First-principles data

When Al4Cu5Pt (space group #156) (-1.2% biaxial strain in the (0001) plane) is calculated with EAM (force field), the energy relative to the unstrained cell is 2.191 meV/atom and the mean in-plane stress, positive in tension is -2.114 GPa.